Computed values

gaseous BeCl2, name: beryllium dichloride / binary-encounter-Bethe (BEB) theory on G0W0 levels//ωB97X-D3(BJ) (remark: this method missed its lab check) / peak total electron-impact ionization cross section: 8.24 Å²
oxygen vacancy near the interface between amorphous Al₂O₃ and ZnO(11-20), 5.5 Å into the ZnO from interface 1, at a site bonded to 4 Zn / HSE06 (remark: one site in one model; a metastable level; this method missed its lab check) / transition level above valence band of amorphous Al2O3 (+1/0): 1.14 eV / transition level below conduction band of amorphous Al2O3 (+1/0): 4.30 eV
zirconia (ZrO₂) (Pca2₁, #29), polar orthorhombic structure, axes b < c < a, in shear on (110) along [001], other stresses relaxed / r2SCAN / strain normal to the plane (at 1.4% shear strain): 0.0 % / strain normal to the plane (at 3.5% shear strain): 0.0 % / strain normal to the plane (at 5.2% shear strain): 0.1 % / strain normal to the plane (at 6.1% shear strain): 0.1 % / strain normal to the plane (at 7% shear strain): 0.1 % / strain normal to the plane (at 7.9% shear strain): 0.2 %
amorphous 2:3:1 indium-gallium-zinc oxide, Zn atom (bonded to 4 O; to 5 O without the defect; 3.56 Å from the defect) at interstitial H (charge -1; as H on metal; nearest metals Zn at 1.6 Å, Ga at 1.7 Å, Ga at 3.2 Å, Ga at 3.5 Å and Zn at 3.6 Å) / HSE06 on r²SCAN geometries (remark: such values missed their lab check; a learned potential made the glass; usually not the lowest form at this charge) / quadrupole coupling C_Q of ⁶⁷Zn: 26.4 MHz
amorphous 4:1:1 indium-gallium-zinc oxide, In atom (bonded to 6 O; 3.91 Å from the defect) at interstitial H (charge +1; as a hydroxyl; nearest metals Ga at 2.6 Å, In at 2.6 Å, In at 2.8 Å, In at 3.0 Å and In at 3.3 Å) / HSE06 on r²SCAN geometries (remark: such values missed their lab check, which had only other elements; a learned potential made the glass; the structure isn't a minimum in HSE06; includes a lasting rearrangement of the glass) / quadrupole coupling C_Q of ¹¹⁵In: 122 MHz
bare GaAs(110), N atom (bonded to 2 H and N) of intact adsorbed N2H4, coverage 0.74 per nm² / r²SCAN ΔSCF on r²SCAN+rVV10 geometries (remark: its lab check passed, but had no case like this) / core-level N 1s binding energy (from the vacuum level of the adsorbate-free surface, calibrated to one measured line): 405.44 eV
CH₃CCHC(CH₃)O* on Co/Si-terminated CoSi₂(110) / rev-vdW-DF2 / net Bader charge on the adsorbate: -1.45 e / work function change on adsorption (one adsorbate per 1.21 nm²): -0.75 eV / highest harmonic wavenumber of the adsorbate: 3050 cm-1
rhodium (Rh) (Fm-3m, #225), osmium impurity atoms dissolved / optB86b-vdW on r²SCAN geometries (remark: the same calculation in r2SCAN missed its lab check on differences between solutes) / equilibrium activation energy of diffusion by vacancies, from its most stable site: 4.59 eV
gas-phase conversion of ReCl₅ to ReCl₄I via protonolysis by HI with release of HCl / ωB97X-D3(BJ) / reaction entropy at 298 K and 1 bar: 6.2 J/(mol K) / zero-point contribution to the reaction enthalpy: 1.7 kJ/mol
ZrSi2 (Cmcm), Pt on Zr's site / PBEsol on r²SCAN geometries (remark: not checked against measurements) / solution energy (against bulk Pt and bulk Zr): 2.64 eV
reaction Si₃H₈* → SiH₃SiH₂* + SiH₃* on Ni/Si-terminated NiSi(111) precovered with 1.9 (Cp) per nm², 1.54 nm² cell / optB88-vdW//rev-vdW-DF2 (remark: the same calculation in rev-vdW-DF2 missed its lab check on clean surfaces' barriers; the clean surface's cell may differ in width) / energy of the transition state less that on the clean surface, both relative to the gas: 0.05 eV
cadmium telluride (CdTe), Ge replacing Cd, net spin 1 μB at charge +1 and 0 μB at charge 0 / HSE06 / transition level above valence band (+1/0): 0.73 eV / transition level below conduction band (+1/0): 0.79 eV [lab value: CdTe (F-43m): defect level below the conduction band 0.95 eV (for Ge, deep donor, Cd site)]
NiCl₂(10-14) slab with one more NiCl₂ unit, reaction Ni* + en(g) → Ni(en)* (en = ethylenediamine) at the added Ni atom (originally bonded to 4 Cl), 1.44 nm² cell / r²SCAN+rVV10 (remark: not checked against measurements) / reaction energy of the ligand's uptake: -2.99 eV
HZO (HfZrO₄) (Cmmm, #65), Re replacing Zr / r2SCAN / Bader charge of the Re atom (defect charge +3): 3.14 e / Bader charge of the Re atom (defect charge +2): 2.88 e / Bader charge of the Re atom (defect charge +1): 2.62 e / Bader charge of the Re atom (defect charge 0): 2.31 e / Bader charge of the Re atom (defect charge -1): 1.91 e / Bader charge of the Re atom (defect charge -2): 1.63 e
a shorted capacitor of wurtzite Al0.67Sc0.33N (0001) between Mo(110) electrodes, 8 cation planes thick, ordered alloy with zigzag chains of the rarer cation, bcc Mo strained to fit the film, abrupt single-domain model, with Pt in place of the metal of the electrode's first plane at its top interface, polarized toward the top interface / r²SCAN+rVV10 (remark: not checked against measurements; an electrode reconstructed) / out-of-plane electric field in the film (negative if it opposes the polarization): 3.3 MV/cm
C on O's site near the interface of amorphous SiO2 on amorphous InGaZnO4 (model 2), 3.4 Å into the amorphous InGaZnO4 from interface 2 / HSE06 (remark: one site in one model; one charge is only metastable; includes a wider rearrangement of the stack; its depth differs with its charge; this method missed its lab check) / transition level above valence band of amorphous InGaZnO4 (+4/+3): 3.97 eV
H-terminated Si₀.₅Ge₀.₅(100)-(2×1) (one H per dimer atom), band of the antisymmetric C-H stretch of CH3 bonded to N (the lower in wavenumber of 2 such; 5 modes per cell) at the reacting site after the step Si-H* + Hf(NEtMe)4 → Si-Hf(NEtMe)3* + HNEtMe, 1.2 nm² cell / PBEsol (remark: not checked against measurements; one random arrangement of the alloy; the product may have lower forms) / infrared intensity (per cell, field normal to the surface): 25 km/mol
clean m-HfO₂(-111), Co atom (bonded to 5 C and Co; one of 2 alike) of intact adsorbed dicobalt hexacarbonyl tert-butylacetylene, coverage 0.76 per nm² / PBEsol ΔSCF on r²SCAN+rVV10 geometries (remark: its lab check passed, but had no case like this; its calibration, in a metal, may not carry over; at best metastable, as a reacted form is lower; less sure for a transition metal in a compound) / core-level Co 2p3/2 binding energy (from the vacuum level of the adsorbate-free surface, calibrated to one measured line): 785.55 eV
silicon (Si), complex of substitutional Au and an interstitial vanadium atom, charge +1, spin 1/2, about C2v symmetry, nucleus: Si with 3 Si at 2.33 to 2.36 Å and 1 Au at 2.40 Å, 4.65 Å from the atom with the most spin, mean of 2 alike / HSE06 (remark: the ground state is unsure; may be spin-contaminated; rough, as it's sensitive to the k-mesh; the isotropic part lacks core polarization) / principal ²⁹Si hyperfine value (smallest in size): 63.9 MHz / principal ²⁹Si hyperfine value (middle in size): 66.2 MHz / principal ²⁹Si hyperfine value (largest in size): 132 MHz
surface reaction Al(N(CH₃)₂)3(ads) + RuCl₂(CO)₃(ads) → Al(N(CH₃)₂)3Cl(ads) + RuCl(CO)₃(ads) on Al/Ru-terminated RuAl(110) / rev-vdW-DF2 (remark: the saddle is only one stage's, and another may be higher; a much lower path may exist; DFT didn't follow the whole path) / Ru-Cl distance in the transition state (breaking bond): 2.40 Å / Al-Cl distance in the transition state (forming bond): 3.62 Å / magnitude of the transition state's imaginary frequency (rigid slab): 55 cm-1 / net Bader charge on the adsorbate in the transition state: -1.46 e / zero-point correction to the forward barrier: 0.05 eV
Ni(111) (clean surface), ordered monolayer of the sulfonic acid C6H6O3S (R-SO3H → RSO3* + ½ H2, R = phenyl), 3.85 molecules per nm², 2 per cell / rev-vdW-DF2 (remark: not checked against measurements; uncertain by about 0.2 μB) / change in the ferromagnetic slab's spin moment on coating: 0.2 μB per molecule
α-alumina (R-3c, #167), complex of Cl replacing O and Ge replacing Al, charge -1, spin 1/2, about C1 symmetry, nucleus: Al with 5 O at 1.80 to 1.99 Å and 1 Cl at 2.12 Å, 4.4 Å from the atom with the most spin / HSE06 / quadrupole coupling eQVzz/h of ²⁷Al: -4.85 MHz / field-gradient asymmetry η: 0.56 / net spin on the atom (in its Voronoi cell): 0.007 electrons / net s spin on the atom (in its PAW sphere): 0.002 electrons / net p spin on the atom (in its PAW sphere): 0.002 electrons / net d spin on the atom (in its PAW sphere): 0.001 electrons
an O vacancy near the interface of amorphous La2O3 on amorphous HfO2, 1.3 Å into the amorphous HfO2 from interface 1, at a site bonded to 3 Hf + 1 La / TASK (remark: one site in one model; a metastable level in HSE06; not converged with the cell's size; the same calculation in HSE06 missed its lab check) / transition level above valence band of amorphous La2O3 (-1/-2): 3.71 eV
α-cristobalite SiO₂(101) at a coverage of 4.9 NH₂ nm⁻², band of the antisymmetric Si-C stretch of CH3 bonded to Si (mixed with the symmetric Si-N stretch of NH bonded to two Si; the higher in wavenumber of 2 such; one mode per cell) at the reacting site after the step N-H* + SiMe3(NMe2) → N-SiMe3* + HNMe2, 1.6 nm² cell / PBEsol (remark: one of several forms of this termination; the product may have lower forms) / mean length of the stretching bonds: 1.875 Å
antiferrodistortive strontium titanate, Rh replacing Ti, charge +1, spin 1, about C1 symmetry, nucleus: Rh with 6 O at 1.86 to 1.99 Å, part of the defect and with the most spin / r²SCAN on HSE06 geometries (remark: some of the distortion may be the host's own) / net spin on the atom (in its Voronoi cell): 1.064 electrons
zinc telluride (ZnTe), In replacing Zn, charge +1, no free-carrier scattering / r²SCAN + T-matrix and Boltzmann transport (remark: this method missed its lab check on dopants that give free carriers; the defect's scattering is probably a little low; the change in the bonds probably reaches beyond the atoms calculated) / threshold defect concentration (lowering the lattice thermal conductivity at 300 K by 10%): 7.9e+19 cm⁻³
H₂* → 2 H* on acac-precovered Mo(110) (2.3 acac/nm²), 1.75 nm² cell, acac: acetylacetonate / r²SCAN+rVV10//rev-vdW-DF2 (remark: not checked against measurements; the layer has a lower arrangement that the search missed) / reaction energy (each species adsorbed separately): -1.16 eV
the gas-phase dissociative electron attachment e⁻ + TeMe(NEt2) → Te(NEt2) + CH3⁻ / CCSD(T)//ωB97X-D3(BJ) (remark: not checked against measurements) / thermochemical threshold energy at 0 K: 1.99 eV
gaseous SiFClI2, name: chlorofluorodiiodosilane / G0W0@ωB97X-D3(BJ)//ωB97X-D3(BJ) / binding energy of occupied level 1 (counted from the highest, with levels of like energy grouped): 10.1 eV / binding energy of occupied level 2 (counted from the highest, with levels of like energy grouped): 10.4 eV / binding energy of occupied level 3 (counted from the highest, with levels of like energy grouped): 10.7 eV / binding energy of occupied level 4 (counted from the highest, with levels of like energy grouped): 11.0 eV / binding energy of occupied level 5 (counted from the highest, with levels of like energy grouped): 11.8 eV / binding energy of occupied level 6 (counted from the highest, with levels of like energy grouped): 12.9 eV
Al₂AsSb (P-4m2, #115), Ir replacing Al, an ordered alloy / r²SCAN+rVV10 with HSE06 band edges (remark: such peaks were too low in GaN) / emission peak if radiative (electron capture at charge +1): 0.72 eV
additional iridium atom in the amorphous GeS₂ matrix, charge -1, Fermi level at mid-gap, mean over cells' lowest sites / r2SCAN (remark: not checked against measurements; a learned potential made the glass; the guest binds to a flaw of the glass in some cells) / solution energy (against bulk Ir): -0.32 eV / solution energy (against a free Ir atom): -7.42 eV
ditantalum silicide (Ta₂Si) (I4/mcm, #140), unsupported 0.41-nm-thick nanosheet with (100) faces, made, 4 atomic layers, both faces Si-terminated / r2SCAN / relaxed interlayer spacing (layers 1 and 2 from the top): 1.152 Å / relaxed interlayer spacing (layers 2 and 3 from the top): 0.860 Å / relaxed interlayer spacing (layers 3 and 4 from the top): 1.152 Å